rev-vdW-DF2 gives the band of the scissor of SiH2 bonded to two Si (one mode per cell) at the reacting site after the step Si2H6(g) → Si2H5* + H* (at two neighbouring top atoms (bare Si and bare Si)) on otherwise H-terminated Si(111) (cell covering 1.2 square nanometres) (remark: not checked against measurements; the product may have lower forms) a per-cell infrared absorption intensity for light polarized normal to the surface of 6.1 km/mol. r2SCAN+rVV10 predicts that the band of the Mo-O stretch of O bonded to Mo and Ti (mixed with the symmetric Mo-O stretch of O bonded to Mo and two Ti; one mode per cell) at the reacting site after the step MoO2Cl2 → MoO2Cl* + Cl* on clean rutile TiO2(110) (cell covering 1.1 square nanometres) (remark: not checked against measurements; the product may have lower forms) has a per-cell infrared absorption intensity for light polarized normal to the surface of 64 km/mol. r2SCAN gives the C-C pair (CSi–CSi) in 4H-silicon carbide (4H polytype, charge +1, C1 symmetry, local vibrational mode: the 2nd highest of 5) (remark: may lie within the host's longitudinal optical band) a share of the mode's kinetic energy on the defect's C with the shorter distance to its nearest C of 0.50, a fraction of the mode's kinetic energy on one C atom 1.54 Å from the defect C atom of 0.12, a fraction of the mode's kinetic energy on one C atom 1.53 Å from the defect C (larger fraction of 2 such atoms) of 0.11, a mode localisation by kinetic energy fraction on the more weakly participating of 2 C neighbours 1.53 Å from the defect's C of 0.08 and a tilt from c of the mode eigenvector on the defect C with the shorter nearest-C distance of 21 deg. PBEsol gives the band of the skeletal bend at O bonded to C and Hf (mixed with the skeletal bend at Hf bonded to two Cl and four O; one mode per cell) at the reacting site after the step O-HfCl3* + HCOOH → O-HfCl2(O2CH)* + HCl (earlier: HfCl4 binds at O-H and loses Cl as HCl) on hydroxylated α-cristobalite SiO2(101) (single silanols, 4.9 OH/nm²) (cell covering 1.6 square nanometres) (remark: not checked against measurements; another conformer than in r2SCAN+rVV10; the product may have lower forms; rough, from few k-points) an integrated IR absorption intensity per cell, summed over both in-plane polarisations of 310 km/mol. RPBE//r2SCAN+rVV10 gives the reaction Sn* + F* + NH3(g) → Sn(NH2)* + HF(g) at a top Sn atom (originally bonded to 6 F) on SnF4(001) (1.65 nm² cell) (remark: not checked against measurements) a reaction energy for uptake of the ligand of 0.17 eV. PBE0-D3(BJ) on r2SCAN+rVV10 geometries predicts that the reaction Si-O + NH3 → Si-NH2 + H-O of one molecule with one Si-O bond in a-Y2Si2O7 (one bond selected for low product energy, r = 1.65 Å, CN(attacked Si) = 4 O, CN(leaving O) = 1 Si + 2 Y, angles to the bond at the leaving atom 92° and 122°) (remark: barely checked against measurements; a learned potential made the glass; other bonds change too; probably about 0.2 eV too low, to judge by coupled cluster on molecules; the search is unsure in glasses with a metal) has a transition-state energy relative to the gas-phase molecule and pristine glass of 1.95 eV. HSE06 gives the vacancy-Zr pair (VO–ZrHf) in monoclinic hafnia (charge +1, spin 1/2, on the O site with 3 Hf at a mean 2.08 Å, about C1 symmetry, nucleus: Hf with 7 O at 2.05 to 2.25 Å, 3.4 Å from the atom with the most spin) (remark: the isotropic part lacks core polarization) an A_iso(¹⁷⁷Hf) of 14.0 MHz and a ¹⁷⁷Hf anisotropic hyperfine parameter b (A∥ = a + 2b) of 0.39 MHz. r2SCAN+rVV10 gives interstitial Pt (Pt_i) in triclinic ordered GeSe0.25S0.75 in P-1 (alloy with an ordered atomic arrangement) a r_min(Pt–Ge), charge state q = +2 of 2.34 Å and a r_min(Pt–S), charge state q = 0 of 2.31 Å. rev-vdW-DF2 predicts that Al-terminated NiAl(100) with one Ni atom 1.4 Å below the surface replaced by Nb (remark: this method missed its lab check on pure metals; the clean slab may be magnetic; metastable, as a structure with a displaced host atom lies lower) has a formation energy of substitutional Nb on the Ni site, referenced to solid Nb and ferromagnetic solid Ni of 1.55 eV. LAK on r2SCAN geometries predicts that an O atom (neighbours Zn at 2.05 Å (which has 4 O), In at 2.15 Å (5 O), In at 2.16 Å (6 O), In at 2.41 Å (6 O); 2.56 Å from the defect) at an O vacancy (charge +2; the missing O was bonded to 3 In and 2 Zn; nearest metals In at 2.3 Å, Zn at 2.5 Å, In at 2.5 Å, Zn at 2.5 Å and In at 2.6 Å) in amorphous In-Ga-Zn oxide (In:Ga:Zn = 4:1:1) (remark: such values missed their lab check; a learned potential made the glass; includes a lasting rearrangement of the glass; the sign means little, as η is near 1) has a ¹⁷O quadrupole coupling constant (C_Q) of 2.15 MHz and an electric-field-gradient (EFG) asymmetry η of 0.98. r2SCAN predicts that diffusion of the pair of substitutional Ti and a vacancy on Si sites along the coincidence interface of tetragonal MoSi2(110) with Ti-terminated TiN(111) (matched at 4:9 surface cells, rotated by 0.1°, TiN strained by 0.9% and 0.6%) (remark: this method missed its lab check; an idealized interface) has a migration energy barrier in the [-111] direction of 2.21 eV, a migration activation energy in-plane, at right angles to [-111] of 2.21 eV, a lowest-direction migration energy relative to bulk of 1.10 eV and a migration barrier in the easiest direction minus the bulk's, plus the segregation energy of 0.25 eV. r2SCAN+rVV10 predicts that one Ne atom on free-standing graphene with a four-atom hole (one C and its three neighbours) has a ZPE corr. at the pass-through TS vs. free gas of 0.050 eV. TASK on r2SCAN geometries predicts that rutile GeO2 (P42/mnm) doped with H on 2.08% of the O sites (1.5×10²¹ cm⁻³) (periodic neutral impurities, r2SCAN lattice of the undoped host, spin-orbit coupling neglected) (remark: the same calculation in HSE06 missed its lab check; the band is ill-defined, so it's taken as rigid; the Fermi level is uncertain; dopant states pin the Fermi level, so the carrier count is an estimate) has a Fermi level position above the VBM of 4.332 eV and an optical band gap widening of 1.072 eV. LAK on r2SCAN geometries predicts that an O atom (bonded to 2 In and 1 Ga; 2.77 Å from the defect) at an O vacancy (charge 0; the missing O was bonded to 1 In, 1 Ga and 2 Zn; nearest metals Ga at 1.3 Å, Zn at 1.8 Å, Zn at 1.9 Å, In at 2.4 Å and In at 3.3 Å) in amorphous InGaZnO_x (In/Ga/Zn molar ratio 2/3/1) (remark: such values missed their lab check; a learned potential made the glass) has a ¹⁷O quadrupole coupling constant (C_Q) of 5.08 MHz. PBEsol ΔSCF on r2SCAN+rVV10 geometries predicts that a Cl atom (bonded to Al; one of 2 alike) of intact adsorbed AlCl3 on clean Ge(100)-p(2×2) surface with asymmetric dimers (adsorbate coverage of 0.78 per nm²) (remark: its lab check passed, but had no case like this) has an E_B(Cl 2p3/2) (adsorbate-free surface E_vac = 0, calibrated to one experimental line) of 203.58 eV. optB86b-vdW predicts that a bilayer of ZrSSe (S-Zr-Se from the bottom) on SnSe2 in AbC AcB stacking (sites lettered from the bottom, anions in capitals, strained to a common lattice) (remark: not checked against measurements) has an out-of-plane potential difference (top minus bottom, in vacuum) of -86.5 mV, a rigid-layer shear mode frequency of 12.5 1/cm and a layer-breathing mode (LBM) frequency for rigid layers of 29.9 1/cm. r2SCAN-D4/SMD//B3LYP-D4 predicts that the aqueous cleavage of the Si-Si bond of SiH3-SiH3 (a cluster model of silicon) by water (1 further explicit water, in pure water, direct path with no adduct) (remark: this method missed its lab check) has a Gibbs energy of activation at 25 °C taken as the largest increase from the reactants or any preceding minimum of 149.9 kJ/mol and a log10 of the pseudo-first-order Eyring rate constant per bond in s⁻¹ at 25 °C in pure water of -13.5. harmonic transition-state theory on RPBE//rev-vdW-DF2 gives the surface reaction CH3CH2I* → CH3CHI* + H* over Ir(111) in the presence of 3.1 adsorbed acac groups per nm² (1.61 nm² cell, acac: acetylacetonate) (remark: the layer has a lower arrangement that the search missed; the layer rearranges into a higher form than its reference, and a lower one may exist; the search may have missed a lower arrangement of the layer; the reactant is unbound in this method, so this means little) a log10 of the forward rate constant in s⁻¹ at 200 °C of -23.1, a log10 of the forward rate constant in s⁻¹ at 300 °C of -17.0 and a log10 of the forward rate constant in s⁻¹ at 400 °C of -12.8. r2SCAN on HSE06 geometries predicts that the N-Li pair (NO–LiZn) in wurtzite zinc oxide in P63mc (charge -1, spin 1/2, about C3v symmetry, nucleus: N with 3 Zn at 1.92 to 1.93 Å and 1 Li at 2.32 Å, part of the defect and with the most spin) has a ¹⁴N nuclear quadrupole coupling constant of 5.05 MHz and a net spin within the atom's Voronoi cell of 0.818 electrons. PW6B95-D3(BJ)//ωB97X-D3(BJ) gives the gas-phase ligand exchange GaH2F + SiH4 → GaH3 + SiH3F (remark: not checked against measurements) a heat of reaction ΔH at 298 K of -19.8 kJ/mol. r2SCAN gives an O atom (neighbours Ga at 1.85 Å (which has 4 O), Ga at 1.91 Å (4 O), Zn at 2.11 Å (4 O); 1.55 Å from the defect) at an O vacancy (charge +2; the missing O was bonded to 2 Ga and 2 Zn; nearest metals Ga at 1.8 Å, Ga at 2.0 Å, Zn at 2.1 Å, Zn at 2.6 Å and Zn at 3.4 Å) in amorphous Ga-Zn oxide (Ga:Zn = 1:1) (remark: such values missed their lab check; a learned potential made the glass) a ¹⁷O quadrupole coupling constant (C_Q) of 4.92 MHz and an electric-field-gradient (EFG) asymmetry η of 0.37. r2SCAN gives an additional atom of silicon in trigonal Ta2C (tantalum hemicarbide) in P-3m1 (on a C site, having kicked out the C atom) a Bader charge on Si of -0.74 e, a μ(Si) of 0 μB, a relaxation volume ΔV_rel of 14.0 Å³, a shortest silicon-tantalum distance of 2.32 Å and a shortest silicon-carbon distance of 2.53 Å. harmonic transition-state theory on r2SCAN+rVV10//rev-vdW-DF2 predicts that the reaction Co(tmeda)Cl2* + Si(CH3)3* → Co(tmeda)Cl* + SiCl(CH3)3* on Co(0001) (tmeda: tetramethylethylenediamine) (remark: the same calculation in rev-vdW-DF2 missed its lab check on barriers; a pose with a barely broken bond is lower; the barrier may be far too high, as the path may not begin at the reactant's lowest pose; the path may not begin at the reactant's pose; only an estimate, as no saddle converged) has a base-10 logarithm of the per-site reverse rate constant in s⁻¹ at 300 °C and unit coverages of 2.7. RPBE//rev-vdW-DF2 gives the reaction Hf(HI)(NH)I2* → Hf(NH)I2* + HI* on Hf/N-terminated HfN(100) (remark: freeing the products takes more than this barrier; a reactant or product has no intact minimum) a reaction barrier measured from the adsorbed reactant of 0.22 eV. r2SCAN gives the P-B pair (PGe–BGe) in zinc-blende Si0.5Ge0.5 in F-43m (an ordered alloy, charge 0, Cs symmetry, local vibrational mode: the 9th highest of 10, in a phonon gap) (remark: its lab check passed, but had no case like this) a harmonic vibrational frequency shift on substituting ¹⁰B for the defect's ¹¹B of 1.7 1/cm. HSE06-D3(BJ)//r2SCAN+rVV10 gives the etch step (*N)2(*NH)TiF + HCl(g) → (*N)2TiClF···*NH2 (HCl adding across the Ti-N back bond (to *NH); Ti in place of the reacting Si atom) on β-phase Si3N4 (0001) surface functionalized with NH2 at 6.0 groups/nm² and NH at 6.0 groups/nm² (computational cell spanning 1.50 nm² in the surface plane) a calculated gap between the highest occupied and lowest unoccupied levels of the thin slab before reaction, including surface states of 4.07 eV, a slab HOMO energy vs. vacuum before the reaction step of -5.12 eV, an E_LUMO (slab, before reaction, vs. vacuum) of -1.05 eV, a calculated HOMO–LUMO gap of the thin slab after the step (including surface states, any gaseous product removed) of 3.55 eV, a slab HOMO energy vs. vacuum after reaction, with any gas-phase product removed of -5.68 eV and a slab LUMO energy vs. vacuum after reaction, with any gas-phase product removed of -2.13 eV. DLPNO-CCSD(T)/CBS//B3LYP-D4 plus ωB97M-V/SMD solvation predicts that the aqueous cleavage of the Si-B bond of SiF3-BH3⁻ (a cluster model of boron-doped silicon) by F⁻ (3 additional explicit water molecules, 1 M etchant, associative mechanism) (remark: this method missed its lab check; continuum solvation is poor at so high a charge) has a Gibbs free energy of association of the separated reactants into the reactant complex at 25 °C of 43.2 kJ/mol, a relative Gibbs energy of TS1 (Si-O bond forming and H transfer, 25 °C, separated reactants taken as zero) of 106.0 kJ/mol, a relative free energy ΔG of the adduct IM1 at 25 °C (separated reactants taken as zero) of 96.0 kJ/mol, a ΔG(separated reactants → TS2) at 25 °C (H transfer) of 147.3 kJ/mol, a Gibbs energy ΔG of the 2nd intermediate (addition complex) relative to the infinitely separated reactants at 25 °C of 23.4 kJ/mol and a Gibbs energy of the third transition state relative to the separated reactants (Si-F forms and Si-B breaks, 25 °C) of 68.8 kJ/mol. B3LYP-D4/C-PCM predicts that Hf-O acid hydrolysis TS with H3O⁺ in water, Hf(OH)3-OHf(OH)3 cluster model of HfO2 (2 further explicit waters, etchant at 1 mol/L, hydrolysis; at this point: Hf-O breaks) has a distance between the central Hf and the leaving O of 3.080 Å and an imaginary frequency magnitude of 104 1/cm. DD-RSH-CAM gives interstitial Ru in ZrSiO4 in I41/amd (remark: a lower state may be missing; less sure for a partly filled d or f shell; a charge may not be stable; the carriers may be the host's own; this method missed its lab check) a (2-/3-) level relative to the valence band maximum of 7.68 eV, a (2-/3-) level's depth below the conduction band minimum of 0.32 eV, a (3-/4-) level relative to the valence band maximum of 7.77 eV and a (3-/4-) level's depth below the conduction band minimum of 0.23 eV. CCSD(T) with a fixed core hole on r2SCAN+rVV10 geometries gives a Cl atom (bonded to Si; one of 2 alike) of gaseous dichlorosilane (SiH2Cl2) (free molecule) a Cl 2p3/2 core-electron binding energy shift (ΔCEBE) relative to Cl bound to H in an isolated HCl molecule of -0.89 eV. r2SCAN+rVV10 predicts that GaN(0001), with OH on three in four of the top Ga atoms and H2O on the rest, after replacing 8.6 OH per nm² by Br (1.05 nm² cell) (remark: a rebuilt layer, which a real surface needn't reach; the polar slab has an unscreened field; the starting surface has a lower form) has a valence band maximum of the slab's upper half relative to vacuum of -6.75 eV and a LUMO level of the upper half of the slab relative to vacuum of -3.92 eV. harmonic transition-state theory on optB88-vdW//rev-vdW-DF2 gives the reaction Rh(MeCp)(chd)* → Rh(MeCp)* + chd* on Rh(111) precovered with 1.3 (MeCp) per nm² (1.57 nm² cell, chd: 1,3-cyclohexadiene) (remark: the same calculation in rev-vdW-DF2 missed its lab check on clean surfaces' barriers; the barrier may be too high, as the path starts above the reactants' lowest state; the saddle is mainly another motion than the bond's breaking; may be too fast, as any rise to the separated fragments isn't counted) a log10 of the forward rate constant in s⁻¹ at 200 °C of -1.6, a log10 of the forward rate constant in s⁻¹ at 300 °C of 0.7, a log10 of the forward rate constant in s⁻¹ at 400 °C of 2.4 and a decadic logarithm of the reactive sticking coefficient at 300 °C in the absence of blocking by the layer of -6.5.